Computed values

According to DFT-HSE06, trigonal MgZrTeO6 [P312] (under biaxial strain of +3% in the (11-20) plane, other dimensions fixed) (remark: without LO-TO splitting) has a highest optical phonon frequency at Γ of 684 cm-1.
At the SevenNet-l3i5 (machine-learned potential) level, ZrNi2Si2 [I4/mmm] (+2.4% biaxial strain in the (001) plane, other dimensions held) (remark: without LO-TO splitting) shows a highest optical phonon frequency at Γ of 447 cm-1.
According to DFT-PBEsol, monoclinic MgZn5S2Se4 [Cm] (-0.5% [001] uniaxial strain) (remark: without LO-TO splitting) has a highest optical phonon frequency at Γ of 348 cm-1.
According to DFT-PBEsol, NaAg3TiS4 [P-43m] (remark: without LO-TO splitting) has a highest optical phonon frequency at Γ of 390 cm-1.
According to DFT-r2SCAN, trigonal Cd3Se2Te [P3m1] (+3% biaxial strain parallel to (0001)) (remark: without LO-TO splitting) has a highest optical phonon frequency at Γ of 188 cm-1.
At the DFT-PBEsol level, La5YAu4In2 [I4mm] (on the lattice of La5YAu4Ag2) (remark: without LO-TO splitting) shows a highest optical phonon frequency at Γ of 156 cm-1.
At the DFT-PBEsol level, trigonal Al6P3As2Sb [P3m1] (remark: without LO-TO splitting) shows a highest optical phonon frequency at Γ of 451 cm-1.
At the HSE06+D3(BJ) level, orthorhombic OsOBr2 [Immm] (remark: without LO-TO splitting) shows a highest optical phonon frequency at Γ of 882 cm-1.
At the MACE-MPA-0 (machine-learned potential) level, SnGe6C [P3m1] (+1.5% uniaxial strain along [0001]) (remark: without LO-TO splitting) shows a highest optical phonon frequency at Γ of 428 cm-1.
According to SevenNet-0 (machine-learned potential), hexagonal SrZn3Ag2 [P6/mmm] (remark: without LO-TO splitting) has a highest optical phonon frequency at Γ of 159 cm-1.
At the DFT-r2SCAN level, monoclinic Cu2CdSnSe3Te [Cm] (-1% biaxial strain parallel to (010)) (remark: without LO-TO splitting) shows a highest optical phonon frequency at Γ of 224 cm-1.
According to DFT-r2SCAN, rhombohedral MgSe (magnesium selenide) [R3m] (+1% [1-100] uniaxial strain) (remark: without LO-TO splitting) has a highest optical phonon frequency at Γ of 313 cm-1.